compound  symmetry  system  theory  remark  substitution energy [eV]
SnSi₂Ge₃  P2, No. 3  bismuth-on-silicon substitution (Bi_Si) (site 1 of 3), 1 in 8  PW91  doubtful: it includes the strain energy of another functional's geometry  0.8
perovskite barium stannate  -  antimony-on-tin substitution (Sb_Sn), 1 in 7  PET-OMat-S (machine-learned potential)  -  0.6
SrAlSi  P-6m2  Sb substituting for Si, 1 in 8  SCAN  doubtful: it includes the strain energy of another functional's geometry  0.1
SbNiO₃  R3, No. 146  fluorine-on-oxygen substitution (F_O) (site 2 of 2), 1 in 24  GGA-PBE  -  -0.4